First-principles data

[rev-vdW-DF2] NbI3 adsorbate on NbSi2(10-12), Si-terminated (remark: the surface itself rearranges): smallest bond length between Nb of the adsorbate and Si of the surface = 2.57 Å, shortest Nb(adsorbate)–Nb(surface) bond length = 2.96 Å, smallest bond length between I of the adsorbate and Nb of the surface = 2.93 Å, longest intra-adsorbate Nb-I bond length = 2.90 Å